DFT results

Formula & Symmetry & System & Functional & Result \\
\hline
α-lithium aluminium oxide & - & -1.2% biaxial strain in the (0001) plane & PBEsol & theoretical direct gap E$_{g}$,dir 6.720 eV \\
Au3CuSn4 & C2/m & +2% biaxial strain in the (001) plane & optB88-vdW & DOS near E$_{F}$ (about ±0.2 eV) 0.365 states/eV per atom; energy relative to the unstrained structure 5.206 meV per atom; average in-plane normal stress (+ tensile, − compressive) 1.704 GPa \\
TmAgGe & P-62m & -3% biaxial strain in the (0001) plane & LDA & (0001) out-of-plane strain 2.869 % \\
SrGeTeS6 & P-31m & - & PBE & total energy with respect to the P312-ordered phase 58.73 meV per atom \\